1. anti-ThCr2Si2-type Gd2BiO2, -2% biaxial strain parallel to (001): GGA-PBEsol electronic DOS in a window of about ±0.2 eV centered on the Fermi energy 0.135 states/eV per atom, spin polarization around the Fermi energy -11.96 %, largest on-site spin moment 6.823 μB, elastic strain energy 9.108 meV per atom, half-trace of the in-plane stress tensor (compression negative) -3.712 GPa
2. Zr4PbCdC2 in P-6m2, on the lattice of Zr4GeCdC2: GGA-PBEsol electronic DOS in a window of about ±0.2 eV centered on the Fermi energy 0.519 states/eV per atom
3. Li2IrBr2Cl4 in P-1, biaxially strained by +2% in the (001) plane, cell otherwise fixed: r2SCAN+D3(BJ) electronic DOS in a window of about ±0.2 eV centered on the Fermi energy 0.790 states/eV per atom, elastic strain energy 3.207 meV per atom, half-trace of the in-plane stress tensor (compression negative) 1.268 GPa
4. CrNi3 in Pmmn: GGA-PBEsol electronic DOS in a window of about ±0.2 eV centered on the Fermi energy 1.147 states/eV per atom, spin polarization around the Fermi energy 2.49 %, largest on-site spin moment 0.145 μB
5. NbAu6Ag in C2/m, uniaxial strain ε = -3.6% along [001]: revTPSS electronic DOS in a window of about ±0.2 eV centered on the Fermi energy 0.459 states/eV per atom
6. MgTaAg6 in P4/mmm: PBEsol+SOC electronic DOS in a window of about ±0.2 eV centered on the Fermi energy 0.665 states/eV per atom
7. CoCuAl3 in I4mm, on the lattice of RuCuAl3: r2SCAN meta-GGA electronic DOS in a window of about ±0.2 eV centered on the Fermi energy 0.192 states/eV per atom, spin polarization around the Fermi energy -3.62 %, largest on-site spin moment 1.081 μB
8. Fe2Co2Pd3 in R3m, +1.6% biaxial strain parallel to (0001): GGA-PBEsol electronic DOS in a window of about ±0.2 eV centered on the Fermi energy 1.036 states/eV per atom, spin polarization around the Fermi energy -65.19 %, largest on-site spin moment 2.875 μB, elastic strain energy 4.143 meV per atom, half-trace of the in-plane stress tensor (compression negative) 3.295 GPa
9. Ti4CoCu3 in I4mm, -1.6% biaxial strain parallel to (001): HSE06 hybrid DFT electronic DOS in a window of about ±0.2 eV centered on the Fermi energy 0.493 states/eV per atom, elastic strain energy 2.807 meV per atom, half-trace of the in-plane stress tensor (compression negative) -2.099 GPa
10. Sc5Ag4Zn in P4/mmm, uniaxial strain ε = -4.5% along [110]: r2SCAN+SOC electronic DOS in a window of about ±0.2 eV centered on the Fermi energy 0.729 states/eV per atom
11. VSnS2Se2 in Pm, +3% biaxial strain in the (100) plane: DFT-LDA electronic DOS in a window of about ±0.2 eV centered on the Fermi energy 0.561 states/eV per atom, spin polarization around the Fermi energy 11.56 %, largest on-site spin moment 0.483 μB, elastic strain energy 13.76 meV per atom, half-trace of the in-plane stress tensor (compression negative) 3.408 GPa
12. Rb2CuNiCl6 in P-3m1: WC electronic DOS in a window of about ±0.2 eV centered on the Fermi energy 0.426 states/eV per atom, spin polarization around the Fermi energy 90.81 %, largest on-site spin moment 1.370 μB